First-principles data

Compound & Space group & Method & Distance to the next valence band [eV] \\
\hline
Cu3VTe2Se2 & Cmm2 & DFT-r2SCAN & 0.02 \\
C15H13MnN2O4 & P-1 & r2SCAN+rVV10 & 0.00 \\
Bi4SnTe7 & P-3m1 & r2SCAN+rVV10 & 0.05 \\
CsHIF7 & P-1 & DFT-r2SCAN & 0.15 \\
beryllium diphosphide & P4_12_12 & DFT-r2SCAN & 0.00 \\
dihydrogen monoxide & Cmc2_1 & r2SCAN+rVV10 & 0.00 \\
C11H11N9O3 & P-1 & r2SCAN+rVV10 & 0.00 \\
C12H24Al2F12N24Zn3 & R-3 & r2SCAN+rVV10 & 0.02 \\